{"compound": "InAl7N8", "space_group": "Cm", "system": "Mn on In's site, an ordered alloy", "method": "DFT (r2SCAN)", "closest manganese–nitrogen distance, charge state +2 [angstrom]": 1.81, "magnitude of the Mn displacement from its lattice site for defect charge +2 [angstrom]": 0.03, "closest manganese–nitrogen distance, charge state +1 [angstrom]": 1.88, "magnitude of the Mn displacement from its lattice site for defect charge +1 [angstrom]": 0.04, "closest manganese–nitrogen distance, charge state 0 [angstrom]": 1.94, "magnitude of the Mn displacement from its lattice site for defect charge 0 [angstrom]": 0.02}
{"compound": "Ta3N5", "space_group": "Cmcm", "system": "Mn on Ta's site, on the 8f site with 6 N neighbours at a mean 2.09 Å", "method": "DFT (r2SCAN)", "closest manganese–nitrogen distance, charge state +1 [angstrom]": 1.62, "magnitude of the Mn displacement from its lattice site for defect charge +1 [angstrom]": 0.19, "closest manganese–nitrogen distance, charge state -2 [angstrom]": 1.94, "magnitude of the Mn displacement from its lattice site for defect charge -2 [angstrom]": 0.17}